DFT results

* clean copper (111) surface, ordered monolayer of the alkyne C14H26 (R-C≡CH → RCC* + ½ H2, R = dodecyl), areal density 4.55 nm⁻², 1-molecule supercell: rev-vdW-DF2 (remark: not checked against measurements) monolayer formation energy per molecule from the uncoated substrate and the vapor (negative values favorable) -1.62 eV, grafting energy per unit area from the vapour onto the ungrafted surface (negative = favourable) -7.4 eV/nm², substrate work function before coating 5.06 eV